First-principles data

We ran DFT-PBEsol on the (001) surface of SrCaInN [Cmcm] (14.8 Å film) and found that its surface energy is 0.6 J/m2.
We ran HSE03 on the (100) surface of potassium manganese chloride KMnCl₃ [P4/mbm] (3.4 Å thick film) (remark: not the ground state) and found that its electron affinity (EA) is 2.6 eV.
When the (112̄0) surface of potassium osmium fluoride KOsF₆ [R3̄] (11.3 Å thick film) is calculated with DFT-PBEsol, the largest on-site spin moment is 2.075 Bohr magnetons.
When the (001) surface of BiTeS [C2/m] (16.9 Å film) is calculated with DFT-r2SCAN (remark: doubtful: it includes the strain energy of another functional's geometry), the surface energy is 0.2 J/m2.
We ran PET-OMat-S (machine-learned potential) on a selenium-on-tellurium substitution in Cd₂Zn₂S₃Te [R3m] (1 out of 4) and found that its substitution energy is -0.7 eV.
We ran MACE-MPA-0+D3(BJ) (machine-learned potential) on a neutral vacant tin site (site 4 of 5) in magnesium tin oxide Mg₃Sn₅O₈ [Pm] (32-atom host supercell, chemical potentials taken from the elemental phases) and found that its E_f is 1.4 eV.
When the (010) surface of yttrium cobalt telluride Y₃CoTe [P2₁/m] (5.8 Å thick film) is calculated with DFT-PBEsol, the work function φ is 2.9 eV.
We ran DFT (LDA) on a hydrogen-on-oxygen substitution (next to 2 Mo and 2 Ni) in nickel molybdenum oxide Ni₂Mo₃O₈ [P6₃mc] (1 out of 16) (remark: doubtful: the moment doesn't fit the electron count, so bands are partly filled on this k-mesh) and found that its theoretical energy of the lowest unoccupied state relative to the highest occupied state is 0.000 eV.
We ran DFT-r2SCAN on the (110) surface of USeTe [Pnma] (3.7 Å thick film) and found that its net magnetic moment μ is 0.7 Bohr magnetons per atom.
When a neutral B interstitial in SrPtAl2 [R-3m] (32-atom cell) is calculated with TASK, the density of states within about 0.4 eV of the Fermi energy is 0.344 states/eV per atom.
We ran DFT-r2SCAN on the (101̄1) surface of intermetallic V₅Co₈ [R3̄m] (3.9 Å thick film) (remark: doubtful) and found that its density of states within about 0.2 eV of the Fermi energy is 0.892 states/eV per atom, its spin polarization P close to the Fermi level is -13.20 % and its largest on-site spin moment is 1.874 Bohr magnetons.
When the (100) surface of calcium zirconium vanadium oxide CaZrV₂O₈ [I4̄m2] (7.0 Å thick film) is calculated with r2SCAN+D3(BJ)-ATM, the valence band maximum below the vacuum level is 7.8 eV.
When the (001) surface of CaIrGa4 [Pmma] (20.7 Å film) is calculated with r2SCAN+SOC, the work function φ is 3.3 eV.
When a neutral vacant germanium site (site 1 of 2) in Sn₅Ge₂Si₃ [Imm2] (30-atom host supercell, chemical potentials taken from the elemental phases) is calculated with DFT (LDA) (remark: doubtful: it includes the strain energy of another functional's geometry), the E_f is 1.2 eV.
When the (010) surface of yttrium ruthenium germanide Y₃Ru₂Ge₄ [C2/m] (6.4 Å thick film) is calculated with DFT-r2SCAN, the average nearest-neighbor distance is 2.590 angstrom, the extent of the slab's atomic coordinates along the surface normal is 4.578 angstrom and the shortest nearest-neighbor distance is 2.347 angstrom.
We ran PET-OMat-S (machine-learned potential) on a germanium-on-antimony substitution in Na₂ScSbSe₄ [P2/m] (1 out of 4) and found that its substitution energy is 0.3 eV.